Computed values

| compound | space group | method | calculated VBM–CBM gap [eV] |
|---|---|---|---|
| hexagonal ClCs₂PTi | P6̄m2, hexagonal | DFT-PBEsol | 0.0 |